First-principles data

* Bi2SSe2 [R-3m, no. 166], sheet, 3 layers: MACE-MPA-0+D3(BJ) (machine-learned potential) cleavage energy Ecl 0.37 J/m^2
* Mg8Si3Ge [Pm-3m, no. 221]: DFT-r2SCAN average electron effective mass 0.23 mₑ